{"formula": "a-HfO2 (6.7 OH/nm²)", "case": "reaction O-H* + HfCl4 → O-HfCl3* + HCl at a full inhibitor layer of pivalic acid (bound by tBuCOOH + OH* → C5H9O2* + H2O; 3.3 per nm²), 1.19 nm² of surface per supercell", "xc": "r2SCAN+rVV10", "remark": "not checked against measurements; one patch of a glass that a learned potential made; the inhibitors move aside, over an unknown barrier", "reaction energy from the separated reactants to the adsorbed products [eV]": -1.09, "reaction energy from the separated reactants to the separated products [eV]": -0.28}